First-principles data

formula; space group; system; functional; calculated bandgap [eV]
NbGaO4; I-4; -; GW (G₀W₀@HSE06); 7.57
FeLiO6Cl; P312; -; DFT-HSE06; 2.76
TiVS2Te2; P-6m2; on the lattice of TiMoS2Te2; optB88-vdW; 0.00
RuMn4Ta; F-43m; -; WC; 0.00
W2InScN6; Pm; biaxially strained by -3% in the (100) plane; DFT (LDA); 1.29
Hg4Se3Te; P3m1; on the lattice of Cd4Se3Te; DFT-HSE06; 0.00
SnNbZr; I4/mmm; biaxially strained by +3% in the (110) plane; DFT-r2SCAN; 0.00
GaInTe2; P3m1; biaxially strained by +2.4% in the (0001) plane; TASK; 0.66